Cd1 Se2 Zn1 [R3m], +4.5% (0001) biaxial strain; PBEsol; wavenumber of the lowest-lying optical phonon at the Brillouin zone centre (negative if imaginary) 42.91 cm^-1
Fe1 Ni3 Zr2 [R-3m]; PBEsol (remark: doubtful); maximum spin magnetic moment on a single atom 1.209 μB
Pb1 Si1 Sn2 [Pmm2], (001) plane strained biaxially by +1.5%, remaining dimensions unchanged; MACE-MPA-0 (machine-learned potential); energy relative to the unstrained structure 3.545 meV per atom; average in-plane normal stress (+ tensile, − compressive) 1.114 GPa
Na3 Nb1 S4 [P-43m]; PBEsol; crystallographic density Dx 1.494 g/cm³; average nearest-neighbor distance ⟨dNN⟩ 2.479 Å; lattice parameter a 6.857 Å; average Nb-site bond length (4 nearest neighbors) 2.276 Å
iron arsenide (FeAs) [F-43m]; PET-OMat-S (machine-learned potential); relative total energy (P63/mmc phase taken as zero) 456.3 meV per atom
GeSi2O6 [C222], +1% uniaxial strain along [001]; rigid-ion Morse (force field); average volume per atom 14.9 Å³ per atom
niobium arsenide (NbAs) [P63/mmc]; PW91; near-Fermi-level density of states (DOS, window half-width ≈ 0.2 eV) 0.419 states/eV per atom; Fermi velocity averaged over the Fermi surface 3.141 10⁵ m/s
palladium (Pd); PBEsol; near-Fermi-level density of states (DOS, window half-width ≈ 0.2 eV) 2.144 states/eV per atom; Fermi velocity averaged over the Fermi surface 2.951 10⁵ m/s; isotropic shear modulus μ (Hill approximation) 52.78 GPa; VRH Young's modulus 145.9 GPa; stiffness matrix element C11 245.5 GPa; stiffness matrix element C12 185.8 GPa; vs observed: shear modulus = 43 GPa (polycrystal, coarse-grained, fully dense), Young's modulus = 115 GPa (fcc, 293 K, static), C11 = 226.2 GPa (280 K), C12 = 176.1 GPa (0 K, adiabatic)